1. Cu2O in Pn-3m, N on O's site next to N on O's site, charge -1, D2d symmetry: HSE06 at r2SCAN's lattice average N–Cu distance over 4 neighbors for the second of the defect's two N atoms 1.807 Å, average N–Cu bond length over 4 bonds to one of the two N atoms in the defect 1.806 Å